Computed values

Calculations on the reaction SiCl4(g) + H* → SiCl3* + HCl(g) (exchange with a surface group; the two bonds swap partners) at a surface Si atom on Si(110) surface covered with adsorbed hydrogen (surface supercell of 1.25 nm²) with ωB97M-V//r2SCAN+rVV10 (remark: not checked against measurements) yield an adsorption energy before reaction (negative if bound) of -0.36 eV, an energy of reaction between isolated reactants and isolated products of 0.73 eV, a ΔE$_{rxn}$ from the separated reactants to the adsorbed products, prior to desorption of 0.50 eV and an energy required to desorb the gaseous product of 0.23 eV.